Calculated properties

1. orthorhombic V₃(PO₄)₂ (vanadium(II) phosphate) (No. 64), ion: Cu, by: interstitial, directions: 1: HSE06 (on a learned potential's structures, which DFT didn't relax again where its forces were small, with any size correction from that potential's own relaxations, and in HSE06's lattice) (remark: here with no correction for the supercell's size) lowest barrier to long-range interstitial Cu migration with the HSE06 hybrid functional 1.13 eV
2. ZrO2 (P42/nmc), ion: Cu, by: interstitial, directions: 1: a search for hops corrected in HSE06 (with a learned potential, which alone relaxed some or all structures) (remark: here with no correction for the supercell's size) lowest barrier to long-range interstitial Cu migration with the HSE06 hybrid functional 1.49 eV